First-principles data

Compound & Space group & Case & Theory & Remark & Result \\
\hline
B1 CTa & - & isolated Pd solute atom & DFT (r2SCAN) & it replaces Ta & heat of solution at saturation 3.63 eV; change of volume 1.9 Å³ per solute atom \\
ordered ZnGeAs$_{0.5}$P$_{1.5}$ & C2 & Zn vacancy ($\mathrm{V_{Zn}}$) & DD-RSH-CAM & further charges may be stable & transition level above valence band (+2/+1) 0.17 eV; transition level below conduction band (+2/+1) 1.63 eV; transition level above valence band (+1/0) 0.36 eV; transition level below conduction band (+1/0) 1.43 eV; transition level above valence band (0/-2) 0.42 eV; transition level below conduction band (0/-2) 1.37 eV \\
monoclinic perovskite BiMnO$_{3}$ & C2/c & neutral O vacancy ($\mathrm{V_{O}}$), at (0.1, 0.17, 0.08), Wyckoff 8f, μ_O at the O-rich limit & r²SCAN+U & - & change of net moment 2 μB \\
AgGaMg$_{2}$S$_{4}$ & I$\bar{4}$2m & substitutional N on the S site ($\mathrm{N_{S}}$) & DD-RSH-CAM & - & transition level above valence band (0/-1) 1.52 eV; transition level below conduction band (0/-1) 2.59 eV \\
alpha-Cu3V2O8 & P-1 & (010) surface, ending in O (out of VO2) over VO (out of VO2) and CuO, from the bulk band edges & hybrid DFT (HSE06) & - & electron affinity 5.98 eV \\
wurtzite OZn & - & interstitial vanadium diffusion, q=+3, unpaired electrons: 2 & DFT (r2SCAN) & In r2SCAN a form with the displaced host atom further from the guest, or the host further rearranged, lies up to 0.3 eV below the lowest compact form; this method missed its lab check & migration barrier (in all three dimensions) 1.16 eV \\
Ba$_{3}$N$_{2}$OZn & P4/mmm & Ba-on-Zn antisite ($\mathrm{Ba_{Zn}}$) & hybrid DFT (HSE06) & - & transition level above valence band (+1/0) 0.50 eV; transition level below conduction band (+1/0) 0.79 eV \\
Al$_{2}$Ba$_{3}$F$_{12}$ & Pnnm & H in an interstitial position ($\mathrm{H_{i}}$), growth conditions giving the lowest defect formation energy & r²SCAN with HSE06 band edges & - & formation energy with Fermi level in mid gap 0.99 eV \\
CuZn2AlSe4 & I-42m & self-trapped hole & DFT (r2SCAN) & no self-trapped carrier was found & trapping energy 0.00 eV \\
Al$_{2}$SiTe & I$\bar{4}$2d & Si vacancy ($\mathrm{V_{Si}}$) & hybrid DFT (HSE06) & further charges may be stable & transition level above valence band (+2/0) 0.31 eV; transition level below conduction band (+2/0) 1.27 eV; transition level above valence band (0/-2) 1.21 eV; transition level below conduction band (0/-2) 0.37 eV \\
CaSb$_{2}$Zn$_{2}$ & P$\bar{3}$m1 & Zn-on-Ca antisite ($\mathrm{Zn_{Ca}}$) & r²SCAN+rVV10 with HSE06 band edges & further charges may be stable & transition level above valence band (0/-2) 0.32 eV; transition level below conduction band (0/-2) 0.19 eV \\
CFLaO$_{3}$ & P$\bar{6}$2m & (10$\bar{1}$0) surface plane, outermost layer O, subsurface C & DFT (r2SCAN) & - & computed gap at face 4.61 eV \\